DFT results

At the DFT-r2SCAN level, tetragonal ScZn$_{2}$Si (P4/mmm) shows a G of 72.2 GPa, an E of 173 GPa, a Poisson ratio (ν) of 0.20, a density ρ of 5.40 g/cm³, a bulk modulus B of 96.0 GPa and a universal elastic anisotropy index of 0.06.
According to DFT-r2SCAN, tetragonal SrMg$_{8}$Al$_{4}$ (I4/mmm) has a G of 30.7 GPa, an E of 75.7 GPa, a Poisson ratio (ν) of 0.23, a density ρ of 2.27 g/cm³, a bulk modulus B of 47.4 GPa and a universal elastic anisotropy index of 0.11.
At the DFT-r2SCAN level, tetragonal Mg$_{4}$PtCu (I422) shows a G of 30.9 GPa, an E of 81.2 GPa, a Poisson ratio (ν) of 0.31, a density ρ of 5.42 g/cm³, a bulk modulus B of 73.0 GPa and a universal elastic anisotropy index of 1.2.
At the DFT-r2SCAN level, orthorhombic Y$_{3}$PtZn$_{3}$ (Imm2) shows a G of 26.3 GPa, an E of 70.4 GPa, a Poisson ratio (ν) of 0.34, a density ρ of 7.07 g/cm³, a bulk modulus B of 70.9 GPa and a universal elastic anisotropy index of 0.60.
According to DFT-r2SCAN, monoclinic Sc$_{4}$SnAsSe$_{2}$ (P2/m) has a G of 49.4 GPa, an E of 123 GPa, a Poisson ratio (ν) of 0.24, a density ρ of 5.06 g/cm³, a bulk modulus B of 78.3 GPa and a universal elastic anisotropy index of 0.51.
According to DFT-r2SCAN, Y4RuPt3 (P4/mmm) has a G of 45.8 GPa, an E of 122 GPa, a Poisson ratio (ν) of 0.33, a density ρ of 10.5 g/cm³, a bulk modulus B of 121 GPa and a universal elastic anisotropy index of 0.10.
According to DFT-r2SCAN, BiGeTeO6 (P-31c) has a G of 59.8 GPa, an E of 158 GPa, a Poisson ratio (ν) of 0.32, a density ρ of 7.07 g/cm³, a bulk modulus B of 139 GPa and a universal elastic anisotropy index of 0.67.
According to DFT-r2SCAN, LuMn6Ge6 (P6/mmm) has a G of 99.7 GPa, an E of 241 GPa, a Poisson ratio (ν) of 0.21, a density ρ of 8.37 g/cm³, a bulk modulus B of 137 GPa and a universal elastic anisotropy index of 0.11.
According to DFT-r2SCAN, trigonal SrMgRh$_{2}$Ga$_{2}$ (P-3m1) has a G of 40.3 GPa, an E of 103 GPa, a Poisson ratio (ν) of 0.28, a density ρ of 6.43 g/cm³, a bulk modulus B of 75.0 GPa and a universal elastic anisotropy index of 0.82.
At the DFT-r2SCAN level, tetragonal SrY$_{3}$V$_{4}$O$_{16}$ (P-4m2) shows a G of 37.8 GPa, an E of 103 GPa, a Poisson ratio (ν) of 0.36, a density ρ of 4.08 g/cm³, a bulk modulus B of 119 GPa and a universal elastic anisotropy index of 4.9.
According to DFT-r2SCAN, orthorhombic Sr$_{2}$AgAu$_{2}$ (Immm) has a G of 20.2 GPa, an E of 53.5 GPa, a Poisson ratio (ν) of 0.33, a density ρ of 8.46 g/cm³, a bulk modulus B of 50.9 GPa and a universal elastic anisotropy index of 0.35.
At the DFT-r2SCAN level, MgPdF6 (R-3) shows a G of 32.8 GPa, an E of 76.9 GPa, a Poisson ratio (ν) of 0.17, a density ρ of 4.23 g/cm³, a bulk modulus B of 35.3 GPa and a universal elastic anisotropy index of 2.7. As measured, MgPdF6 (R-3) has a density of 4.21 g/cm³ (LiSbF6 type, X-ray).
According to DFT-r2SCAN, monoclinic Sc$_{2}$Rh$_{3}$Zn$_{2}$ (C2/m) has a G of 49.6 GPa, an E of 132 GPa, a Poisson ratio (ν) of 0.33, a density ρ of 8.04 g/cm³, a bulk modulus B of 123 GPa and a universal elastic anisotropy index of 0.58.
According to r2SCAN+rVV10, C28H28Br2Cd2N4O10 (P-1) has a G of 6.1 GPa, an E of 15.7 GPa, a Poisson ratio (ν) of 0.30, a density ρ of 2.03 g/cm³, a bulk modulus B of 9.6 GPa and a universal elastic anisotropy index of 5.4.
According to DFT-r2SCAN, tetragonal MnNiIrGa (I-4m2) has a G of 81.3 GPa, an E of 215 GPa, a Poisson ratio (ν) of 0.32, a density ρ of 12 g/cm³, a bulk modulus B of 199 GPa and a universal elastic anisotropy index of 1.2.
According to r2SCAN+rVV10, monoclinic BaGaSbS$_{4}$ (P2$_{1}$/m) has a G of 9.4 GPa, an E of 24.5 GPa, a Poisson ratio (ν) of 0.30, a density ρ of 4.04 g/cm³, a bulk modulus B of 14.4 GPa and a universal elastic anisotropy index of 18.